Calculated properties

When Ti2RuSi2 (P4/mbm, #127) (uniaxially strained by -2.4% along [100], zero transverse strain) is calculated with r²SCAN, the electronic density of states near the Fermi level (within about 0.2 eV) is 0.515 states/eV per atom, the total energy per atom referenced to zero strain is 9.621 meV/atom and the σ (uniaxial, tension positive) is -8.557 GPa.
When TiAlRu (Pmma, #51) is calculated with HSE, the electronic density of states near the Fermi level (within about 0.4 eV) is 0.440 states/eV per atom.
When AgSc2AsSe2 (I-4m2, #119) is calculated with PET-OMat-S (machine-learned potential), the arithmetic mean of the Voigt and Reuss shear moduli is 6.24 GPa, the VRH Young's modulus is 17.94 GPa, the elastic constant C11 is 63.21 GPa, the elastic constant C12 is 41.38 GPa, the elastic constant C13 is 45.23 GPa and the elastic constant C33 is 49.83 GPa.
When TiV3In2C2 (P3m1) is calculated with r2SCAN+D3(BJ), the formation enthalpy is -0.6 eV atom⁻¹.